DFT results

Calculations on triclinic C12H12BiBr3N2 (space group P-1) with r²SCAN shifted to the HSE06 gap + spin-orbit coupling yield a direct absorption onset at α = 1 μm⁻¹ of 3.65 eV, a calculated absorption threshold measured from the band-gap energy of 0.02 eV, a direct absorption onset at α = 10 μm⁻¹ of 3.65 eV, an α at 589 nm (direct transitions only) of 0.00 per μm and an ideal PCE at 0.5 μm absorber thickness (direct transitions only) of 0.7 %.
With r²SCAN shifted to the HSE06 gap, we obtain for monoclinic PbCuP2O7 (space group P21/c) a direct absorption onset at α = 1 μm⁻¹ of 3.99 eV, a calculated absorption threshold measured from the band-gap energy of 0.05 eV, a direct absorption onset at α = 10 μm⁻¹ of 4.66 eV, an α at 589 nm (direct transitions only) of 0.00 per μm and an ideal PCE at 0.5 μm absorber thickness (direct transitions only) of 0.0 %.
With r²SCAN shifted to the HSE06 gap, we obtain for orthorhombic thorium sulfide (Th2S5) (space group Pbcn) a direct absorption onset at α = 1 μm⁻¹ of 2.78 eV, a calculated absorption threshold measured from the band-gap energy of 0.04 eV, a direct absorption onset at α = 10 μm⁻¹ of 2.81 eV, an α at 589 nm (direct transitions only) of 0.00 per μm and an ideal PCE at 0.5 μm absorber thickness (direct transitions only) of 7.2 %.
With r²SCAN+U shifted to the HSE06 gap, we obtain for trigonal GdCoTeO6 (space group P-31c) a direct absorption onset at α = 1 μm⁻¹ of 4.62 eV, a calculated absorption threshold measured from the band-gap energy of 0.03 eV, a direct absorption onset at α = 10 μm⁻¹ of 4.84 eV, an α at 589 nm (direct transitions only) of 0.00 per μm and an ideal PCE at 0.5 μm absorber thickness (direct transitions only) of 0.0 %.